Simulation summary

## CaCuSn3 (space group Cmmm), (010) surface, ending in 2 Sn over Cu
r2SCAN results
tensile surface stress averaged over directions: 2.8 N/m

## (111)-oriented Heusler ScPd2Sn surface (space group Fm-3m), terminated by a half-occupied layer of Sn, with Pd beneath
r2SCAN results
tensile surface stress averaged over directions: 1.5 N/m

## (110)-oriented intermetallic DyCr4Al8 surface (space group I4/mmm), terminated by a half-occupied layer of Cr, with 2 Al beneath
r2SCAN results
tensile surface stress averaged over directions: 1.3 N/m

## (100)-oriented intermetallic Fe3Pt surface (space group Fm-3m), terminated by a half-occupied layer of Fe, with FePt beneath
r2SCAN results
tensile surface stress averaged over directions: 1.8 N/m

## (100)-oriented ordered Cd0.25Zn0.75Se surface (space group P-43m), terminated by a half-occupied layer of Zn, with 2 Se beneath
r2SCAN results
tensile surface stress averaged over directions: -0.2 N/m

## titanium oxide (Ti5O2) (space group C2/c), (301) slab, Ti5O2-terminated, with Ti5O2 beneath
r2SCAN results
tensile surface stress averaged over directions: 1.4 N/m

## Ag6SiO4(SO4) (space group I4_1/amd), (001) slab, terminated by a half-occupied layer of Ag, with 4 O beneath
r2SCAN results
tensile surface stress averaged over directions: -0.6 N/m

## barium titanium vanadium oxide (BaTiV2O8) (space group P-3m1), (0001) slab, terminated by a half-occupied layer of Ba, with O beneath
r2SCAN results
tensile surface stress averaged over directions: 0.2 N/m

## tungsten oxide (W17O47) (space group P2/m), (100) slab, O-terminated, with W, O, O and WO2 beneath
r2SCAN results
tensile surface stress averaged over directions: 1.8 N/m

## (301)-oriented intermetallic Co5Ni4 surface (space group I4/mmm), Co5Ni4-terminated, with Co5Ni4 beneath
r2SCAN results
tensile surface stress averaged over directions: 2.2 N/m

## titanium phosphide (TiP2) (space group Pnma), (100) slab, P-terminated, with P and Ti beneath
r2SCAN results
tensile surface stress averaged over directions: 2.1 N/m

## yttrium nickel silicide (YNiSi3) (space group Cmmm), (131) slab, NiSi3-terminated, with 2 Y beneath
r2SCAN results
tensile surface stress averaged over directions: -0.4 N/m

## (001)-oriented Ruddlesden–Popper Ba3Zr2O7 surface, O-terminated, with Ba beneath
r2SCAN results
tensile surface stress averaged over directions: 1.4 N/m

## magnesium cobalt rhodium boride (Mg2CoRh5B2) (space group P4/mbm), (110) slab, terminated by a half-occupied layer of Co, with MgRh2 beneath
r2SCAN results
tensile surface stress averaged over directions: 1.9 N/m

## (121)-oriented ordered Ta0.2Nb0.8 surface (space group I4/m), TaNb4-terminated, with TaNb4 beneath
r2SCAN results
tensile surface stress averaged over directions: 2.3 N/m

## (1-10)-oriented Tl3SbS4 surface (space group P-1), Tl-terminated, with Tl and S beneath
r2SCAN+rVV10 results
tensile surface stress averaged over directions: 0.1 N/m